formula; symmetry; case; theory; O vacancy formation energy under O-poor conditions with the Fermi level at mid-gap [eV]
Li6Zr2O7; C2/c; point defect V_O; the study of a defect (r²SCAN, against HSE06's band edges); -1.32
Ba2Sr2HfZr3O12; Pm; O vacancy; the study of a defect (r²SCAN, against HSE06's band edges); -2.04
AlTaO4; C2/m; point defect V_O; the study of a defect (r²SCAN, against HSE06's band edges); 0.52